formula; symmetry; system; functional; remark; result; experiment
CrW₂O₉; Cmmm; -; PET-OMat-S (machine-learned potential); without LO-TO splitting; highest-frequency Γ mode without LO–TO splitting 871 1/cm; -
γ-TeO₂; -; +1.6% uniaxial strain parallel to [100]; PBE+D3(BJ); -; calculated band-gap energy 2.78 eV; unstrained TeO2 (α, P41212): optical gap 3.75 eV
SnNiAg₂; F-43m; -; optB88-vdW; -; "DOS within ~0.2 eV of EF 0.422 states/eV per atom; average band velocity magnitude at EF 7.859 10⁵ m/s"; -
Sn₂Ge₂C; Cm; -; r²SCAN; doubtful; DOS within ~0.2 eV of EF 0.060 states/eV per atom; -
Al₃B₃N₄As₂; P3m1; keeping the Al₃B₃N₄P₂ lattice; PBE+D3(BJ); -; calculated band-gap energy 0.00 eV; -
Ni₂PtFe₄; R-3m; -; PBE; -; atomic volume 12.5 Å^3/atom; -
Ti₃ZrO₈; P-4m2; +0.75% uniaxial strain parallel to [110]; rigid-ion Morse (force field); -; atomic volume 12.2 Å^3/atom; -
cubic PbCsBr₃; Pm-3m; -; PBEsol; -; "lattice constant a 5.863 angstrom; ρ_calc 4.778 g cm⁻³; nearest-neighbor distance averaged over all atoms 3.174 angstrom; shortest Pb nearest-neighbour distance 2.931 angstrom; longest Pb–X distance (X = first-shell neighbor) 2.931 angstrom"; "a = 5.874 Å (cubic perovskite); PbCsBr3 (orthorhombic, Pnma): density 4.86 g/cm³"